Calculations on a W atom (bonded to 2 O at 2.05 to 2.07 Å and 6 W at 2.69 to 3.23 Å; bonded to the added O; in the electrode's outer plane that the polarization points towards) at interstitial O (1.9 Å into the orthorhombic Hf0.5Zr0.5O2 from the electrode's outer plane that the polarization points towards) in a stack of orthorhombic Hf0.5Zr0.5O2 between W(001) electrodes with 6.0 more O per nm² with r²SCAN ΔSCF (remark: atoms' shifts narrowly missed their lab check; one small model of the interface; the stack has a lower, rebuilt form; includes a wider rearrangement of the stack) yield a W 4f CLS vs. the same atom with the defect absent of 0.41 eV. Calculations on a W atom (bonded to 5 S at 2.37 to 2.40 Å; 2.4 Å from the defect's centre; 3.0 Å into the monolayer WS2 from the other interface) at an S vacancy (charge 0; 1.5 Å into the monolayer WS2 from the interface) in a stack of amorphous HfO2 on monolayer WS2 with HSE06 ΔSCF on HSE06+D3(BJ) geometries (remark: atoms' shifts narrowly missed their lab check; one small model of the interface) yield a W 4f CLS vs. the same atom with the defect absent of -0.05 eV. With r²SCAN ΔSCF, we obtain for Nb on W's site next to interstitial H in 2H-WSe2 [P63/mmc] (2H polytype, at the measured lattice, charge 0, atom: W with 1 H at 1.89 Å and 6 Se at 2.52 to 2.56 Å, 1.9 Å from the defect) (remark: such values missed their lab check, which had only other elements) a W 4f core-level shift relative to the perfect crystal of 0.32 eV, an initial-state component of the tungsten 4f XPS chemical shift, referenced to the defect-free host of 0.30 eV and a ΔEB(W 4f) due to final-state effects (vs. the pristine host) of 0.02 eV.